Calculations on an O_P-Si_Ga pair in zinc-blende gallium(III) phosphide (charge -1, spin 1/2, about C1 symmetry, nucleus: Ga with 4 P at 2.37 to 2.39 Å, 4.25 Å from the atom with the most spin) with PBEsol on HSE06 geometries (remark: this charge is never the stable one) yield a net unpaired spin inside the atomic Voronoi polyhedron of 0.026 electrons.

With r2SCAN+rVV10 + harmonic transition-state theory on rescaled rev-vdW-DF2 geometries and vibrations, we obtain for inward diffusion of B at the Si-terminated MnP-type RhSi(011) surface (axes b < a < c, 1.3 B atoms/nm², from its most stable site on the surface to that up to 2.15 Å deep) (remark: not checked against measurements) a log₁₀[k(200 °C)/s⁻¹] of 4.8, a log₁₀[k(300 °C)/s⁻¹] of 6.2 and a log₁₀[k(400 °C)/s⁻¹] of 7.1.

With binary-encounter-Bethe (BEB) theory on G0W0 levels//ωB97X-D3(BJ), we obtain for gaseous SnH(NH2)2 (name: diamidohydridotin) (remark: this method missed its lab check) a maximum of the total ionization cross section σ_ion(E) for electron collisions of 10.6 Å².

Calculations on Hf_W in a-Ni55W45 (mean across local environments, one per site) with RPBE on r2SCAN geometries (remark: not checked against measurements; a learned potential made the glass; only 1 site gave a value; sites were chosen for an easy hop of the host's atom) yield an energy gained on bringing a W vacancy from far away to a neighbouring site of 0.34 eV and a migration barrier into a neighboring W vacancy of 0.39 eV.

Calculations on a surface N atom (bonded to 4 Si; 1.9 Å below the adsorbate-free surface's top heavy atom; one of 3 alike) beside intact adsorbed EtOH on bare β-Si3N4(10-10) (coverage 0.76 per nm²) with HSE06 ΔSCF on r2SCAN+rVV10 geometries (remark: its lab check passed, but had no case like this; a bond of the surface opens) yield a BE(N 1s) relative to E_vac of the surface prior to adsorption (single-line experimental calibration) of 404.25 eV and a XPS chemical shift of N 1s from the substrate component of 0.66 eV.

Calculations on CH3N adsorbed on Al/Cu-terminated θ-CuAl2(101) with rev-vdW-DF2 (remark: this method missed its lab check) yield a formation energy relative to CH4(g), NH3(g) and H2(g) of 0.24 eV.

Calculations on a (001) superlattice of perovskite SrTiO3 and SrZrO3 (3 and 1 cation planes in turn, stress-free, space group Pc, pseudocubic axes a ≤ b) with PBEsol on r2SCAN+rVV10 geometries (remark: not checked against measurements; its symmetry isn't settled) yield an average zirconium Born charge along a of 6.06 e, an average Born effective charge of Zr along the b axis of 6.06 e, an avg. Zr Born effective charge (BEC, cc component) of 6.89 e, an average oxygen Born charge along a of -2.98 e, an average Born effective charge of O along the b axis of -2.98 e and an avg. O Born effective charge (BEC, cc component) of -3.10 e.

Calculations on an ordered monolayer of the alcohol C4H10O (R-OH → RO* + ½ H2, R = butyl) on bare Cu(100) (4.51 molecules per nm², 2 per cell) with rev-vdW-DF2 (remark: this kind of calculation missed its lab check; such tilts were far too large) yield a mean θ_tilt (tail axis to surface normal) of 42 deg.

Calculations on self-trapped holes (a peroxide at charge +2) in amorphous In-Zn oxide (In:Zn = 5:1) (on atoms within a few Å of a VBM O site, before relaxation bonded to In at 2.16 Å, In at 2.16 Å, In at 2.25 Å, In at 2.49 Å, EF = E_CBM, against the pristine film) with HSE06 (relaxed in HSE06) (remark: a learned potential made the glass; not checked against measurements, and a related check on crystals missed; one site in one model) yield a formation energy at charge +2 of 2.25 eV and a formation energy at charge +1 of 1.38 eV.

With ωB97X-D3(BJ), we obtain for the transition state of the gas-phase reaction Mo(N(CH3)2)4 + Si(NH2)4 → Mo(NHSi(NH2)3)(N(CH3)2)3 + HN(CH3)2 (singlet path; second reactant: a molecular model of an amino group; surface modeled: silicon nitride) (remark: another of the model's groups binds in the highest saddle, which may lie too low) an imaginary frequency magnitude of 1081 cm^-1, a r_Mo–N (extra reactant–reactant bond) of 2.38 angstrom, a Mayer bond order of the extra molybdenum–nitrogen bond connecting the two reactant fragments of 0.34 and a sum of Hirshfeld charges on the atoms of the first reactant of -0.04 e.

Calculations on the reaction O-Ga(NMe2)2* + H2O → O-Ga(NMe2)(OH)* + HNMe2 (co-reactant's ligand exchange; following O-H* + Ga(NMe2)3 → O-Ga(NMe2)2* + HNMe2; the grafted Ga is bonded to one O and one OH of the surface) on (101) surface of α-cristobalite SiO2 with 4.9 Q³ silanols per nm² (A_cell = 1.63 nm²) with HSE06-D3(BJ)//r2SCAN+rVV10 yield a calculated initial band gap Eg of the thin slab with its surface states of 5.30 eV, a vacuum-referenced highest occupied level of the unreacted slab of -6.24 eV, a slab LUMO energy relative to vacuum before the reaction step of -0.94 eV, a calculated thin-slab band gap with surface states for the activated complex of 5.26 eV, a calculated post-reaction bandgap of the thin slab with surface states included and any volatile product desorbed of 5.71 eV and a vacuum-aligned highest occupied eigenvalue of the slab in the final state without any gas-phase product of -6.95 eV.

With HISS, we obtain for the B_N defect in zinc-blende boron nitride (N↑ − N↓ equivalent to 1 μB at q = -1 and 0 μB at q = -2) (remark: such barriers missed their lab check, and real ones can be far lower) a classical electron trapping barrier from configuration-coordinate potential energy curves, defect charge -1 before capture of 0.64 eV and an electron capture barrier from Marcus theory (initial charge state -1) of 0.65 eV.

With LAK ΔSCF on r2SCAN geometries, we obtain for an In atom (neighbours O at 2.11, 2.12, 2.16, 2.19, 2.29 and 2.35 Å; nearest metal Ga at 3.05 Å; 2.94 Å from the defect) at interstitial H (charge +1; as a hydroxyl; nearest metals Ga at 2.4 Å, Ga at 2.4 Å, Ga at 2.4 Å, In at 2.8 Å and In at 2.9 Å) in amorphous InGaO_x (In/Ga = 2/1) (remark: not checked against measurements; a learned potential made the glass; without the cell's charged background, about 0.2 eV higher per unit of positive charge) a ΔEB(In 3d) with respect to the pristine-film In average of 0.17 eV.

Calculations on the reaction Al(CH3CH(CH2)CH3)2(Cp)* → Al(CH3CH(CH2)CH3)(Cp)* + CH3CH(CH2)CH3* on Al-terminated D023-ZrAl3(110) with harmonic transition-state theory on RPBE//rev-vdW-DF2 (remark: the reactant is unbound in this method, so this means little) yield a log₁₀ of the forward rate constant kf (s⁻¹) at 200 °C of 12.7, a log₁₀ of the forward rate constant kf (s⁻¹) at 300 °C of 12.7 and a log₁₀ of the forward rate constant kf (s⁻¹) at 400 °C of 12.6.

With HISS, we obtain for a Si_C-V_C pair in 4H-silicon carbide (C h site and C k site, spin polarization 1 μB at q=+1, 0 μB at q=0, metastable atomic arrangement at q=+1) (remark: such values missed their lab check) an emission FWHM at 0 K for electron capture in charge state +1 of 0.39 eV and a luminescence band width at 0 K for capture of a hole by the defect with charge 0 of 0.40 eV.

With r2SCAN+rVV10//rev-vdW-DF2, we obtain for MoO2 adsorbed on Mo(111) (slab cell with a surface area of 1.2 nm²) (remark: not checked against measurements) an average E_ads at 0.8 adsorbates/nm², negative for exothermic adsorption of -7.72 eV, an average E_ads at 2.5 adsorbates/nm², negative for exothermic adsorption of -7.87 eV, an average E_ads at 3.3 adsorbates/nm², negative for exothermic adsorption of -7.69 eV, an average E_ads at 5.0 adsorbates/nm², negative for exothermic adsorption of -7.56 eV, an average E_ads at 5.8 adsorbates/nm², negative for exothermic adsorption of -7.22 eV and an average E_ads at 6.7 adsorbates/nm², negative for exothermic adsorption of -6.96 eV.